Simulation summary

Within PBEsol on r2SCAN+rVV10 geometries, rutile TiO2 ((110) film at -3% biaxial strain, space group Imma, the ideal rutile cell's axes a ≤ b) (remark: not checked against measurements; functionals give different space groups) is found to have a mean Born dynamical charge of titanium in the a direction of 5.90 e, an average Born effective charge of Ti along the b axis of 5.90 e, an average c-axis Born charge of titanium of 7.30 e, a mean Born dynamical charge of oxygen in the a direction of -2.95 e, an average Born effective charge of O along the b axis of -2.95 e and an average c-axis Born charge of oxygen of -3.65 e.
Within B2GP-PLYP-D3(BJ)//ωB97X-D3(BJ), the gas-phase electron-impact dissociative ionization TaOI2 + e⁻ → O⁺ + TaI2 + 2e⁻ (remark: not checked against measurements; a ground state's spin is unsure) is found to have a reaction threshold energy from thermochemistry at 0 K of 21.98 eV.
Within rev-vdW-DF2//r2SCAN+rVV10, MoCl5 adsorbed on a full inhibitor layer of bis(dimethylamino)dimethylsilane (bound by SiMe2(NMe2)2 + H* → SiC4H12N* + C2H7N; 1.7 per nm²) on amorphous HfO2 with 6.7 OH per nm² (1.19 nm² cell) (remark: not checked against measurements; one patch of a glass that a learned potential made) is found to have a molecular E_ads, negative for exothermic adsorption of -0.58 eV.
A Ga atom (with a share of the trapped electrons; neighbours O at 1.89, 1.90 and 1.93 Å; nearest metal In at 2.61 Å; 1.55 Å from the defect) at an O vacancy (charge 0; the missing O was bonded to 1 In and 2 Ga; nearest metals In at 1.1 Å, Ga at 1.5 Å, Ga at 3.2 Å, Ga at 3.3 Å and Ga at 3.4 Å) in amorphous In-Ga-Zn oxide (In:Ga:Zn = 1:4:1) was studied in DFT-r2SCAN (remark: not checked against measurements; a learned potential made the glass; includes a lasting rearrangement of the glass; with the core hole its sign may differ), where its Ga 1s binding energy shift in the initial-state approximation, relative to the Ga mean in the pristine film equals 0.58 eV and its initial-state contribution to the Ga 1s binding energy shift, referenced to the same atom with no defect present equals -0.12 eV.
The coherent twin interface on the (111) plane in InSb (space group F-43m) (rotational twin, 3% compressive strain normal to the plane, including the work against the corresponding constant stress, periodic images 36 Å apart) was studied in HSE06 on r2SCAN geometries (remark: not checked against measurements), where its calculated E_g without the fault equals 0.322 eV.
Within DLPNO-CCSD(T)/CBS//B3LYP-D4 plus ωB97M-V/SMD solvation, the rupture of the Si–N linkage upon OH⁻ attack on Si(NHSiH3)2F–NHSiH3 (a molecular model of silicon nitride) in aqueous media (1 M etchant, 3 more waters treated explicitly, associative channel) (remark: this method missed its lab check; the change with temperature is unreliable; ωB97M-V's Si-N barriers are far below those from measured etch rates) is found to have a log₁₀(k_TST/s⁻¹) per bond (80 °C, [etchant] = 1 M) of 2.6.
CH3NH* dissociation into CH3* and NH* on Co(0001) was studied in rev-vdW-DF2 (remark: this method missed its lab check), where its activation barrier relative to the adsorbed reactant equals 1.14 eV.
Within dielectric-dependent r2SCAN hybrid on r2SCAN geometries, Mg on Cd's site at the Cd core of the 30° Shockley partial in CdTe (space group F-43m) (Burgers vector 1/6⟨112⟩, line along ⟨110⟩, glide plane (111), core structure: glide set, unreconstructed, one defect per 18.5 Å of line) (remark: the same calculation in r2SCAN missed its lab check in Si; only the best place tried, as it's hardly bound or is repelled) is found to have a defect–dislocation binding energy for q = 0, positive for attraction of 0.01 eV.
Within r2SCAN+rVV10, one CO molecule on a freestanding h-BN monolayer with one hydrogen-passivated nanopore (a six-atom hexagon removed, 6 rim atoms, one H per rim atom) (at the transition state for permeation) is found to have a O-C bond length in the molecule of 1.142 Å, a guest-induced pore widening (mean lateral shift of the nearest atoms away from the guest) of 0.14 angstrom, a greatest distance by which a membrane atom is displaced of 1.46 angstrom, a deformation energy E_def of the sheet of 0.71 eV and a total magnetic moment μ_tot (spin contribution) of 0.00 Bohr magnetons.
The band of the Si-H stretch of SiH2 bonded to C and Cl (2 modes per cell) at the reacting site after the step SiH2Cl2(g) → SiH2Cl* + Cl* (at the two atoms of one dimer (bare Si and bare C)) on H/Si(001)-(2×1) (fully covered apart from the reacting sites) (supercell cross-section 2.4 nm²) was studied in r2SCAN+rVV10 (remark: not checked against measurements; this method's intensities are noisy on Si and Ge, and weak ones by twofold or more; the product may have lower forms), where its infrared intensity per cell for polarization perpendicular to the surface equals 4.4 km/mol.
An O atom (neighbours Ga at 1.82 Å (which has 5 O), Zn at 1.87 Å (4 O), Zn at 1.95 Å (5 O)) in amorphous indium gallium zinc oxide with an atomic ratio of In:Ga:Zn = 2:1:2 (defect-free, melt-quenched sample 2, broadened by 1 eV, energy scale aligned to the experimental peak of ZnO) was studied in r2SCAN with half a core hole (remark: such values missed their lab check; a learned potential made the glass), where its O K-edge XANES onset energy at σ = 0.25 Mb equals 531.99 eV, its intensity-weighted mean energy of the O K-edge absorption (528–548 eV) equals 539.05 eV, its energy position of peak 1 of 4 in the O K-edge X-ray absorption near-edge structure equals 534.6 eV, its absorption peak position E_peak at the O K edge (peak 2 of 4) equals 537.0 eV, its energy of the 3rd of 4 absorption maxima at the oxygen K edge equals 540.9 eV and its energy of the 4th of 4 peaks in the oxygen K-edge X-ray absorption spectrum equals 544.4 eV.
The reaction Ru(tmm)(CO)3 → C7H5O3Ru* + H* (by C-H scission; Ru(tmm)(CO)3 = tricarbonyl(trimethylenemethane)ruthenium) at a full inhibitor layer of trimethoxy(propyl)silane (bound by Si(nPr)(OMe)3 → SiC5H13O2* + CH2O* + ½ H2; 2.0 per nm²) on clean (110) facet of W (lateral cell area 1.48 nm², under 10 Pa of gas) was studied in transition-state theory on rev-vdW-DF2//r2SCAN+rVV10 (remark: not checked against measurements; an unconfirmed saddle; assumes that the H is carried off; the inhibitors move aside, over an unknown barrier; with estimated vibrations), where its log10 of the site-normalized net reaction rate in s⁻¹ at 150 °C, with competing channels neglected equals -17.2, its log10 of the site-normalized net reaction rate in s⁻¹ at 250 °C, with competing channels neglected equals -14.6 and its log10 of the site-normalized net reaction rate in s⁻¹ at 350 °C, with competing channels neglected equals -12.8.